First-principles data

Sr$_{2}$TeSe$_{2}$ [#139] / PBE0 / calculated direct band gap 2.776 eV / median optical excitation energy 5.694 eV
LaLiCdAs2 [P3m1], +1.5% biaxial strain in the (0001) plane / DFT (LDA) (remark: doubtful: the result may owe much to the strain of another method's geometry) / m$_{e}$* 0.14 m₀
La$_{3}$AsS$_{3}$ [#11] / DFT-PBEsol / θ$_{D}$ from the mean sound velocity 257.2 K
Hg$_{3}$Zn$_{3}$SSe$_{5}$ [#156], in the unit cell of Hg$_{3}$Cd$_{3}$SSe$_{5}$ / PET-MAD-S 1.6 (machine-learned potential) / G$_{Hill}$ 19.84 GPa / Hill Young's modulus E$_{H}$ 49.01 GPa / c$_{11}$ 55.69 GPa / c$_{12}$ 19.38 GPa / c$_{13}$ 13.45 GPa / c$_{33}$ 74.36 GPa
CuAl3As2S2 [P-4m2] / DFT-PBEsol (remark: doubtful) / average ε$_{∞}$ 8.256 / static refractive index n(0) averaged over directions 2.873
RhCu5 [Cmmm] / PET-OMat-S (machine-learned potential) (remark: without LO-TO splitting) / maximum zone-center phonon frequency (no LO-TO splitting) 245 cm⁻¹
C$_{18}$H$_{4}$Cl$_{4}$As$_{4}$S$_{4}$ [#2], +3% [001] uniaxial strain / DFT (LDA) / calculated direct band gap 0.860 eV
La$_{3}$CuSnS$_{7}$ [#173] / DFT-HSE06 / lattice parameter a 10.34 Å / cell parameter along the c axis 6.086 Å / ρ$_{calc}$ 4.857 g/cm3 / average nearest-neighbour interatomic distance 2.461 Å [observed: a = 10.27 Å (hexagonal), density = 4.922 g/cm³ (hexagonal, calculated from X-ray cell)]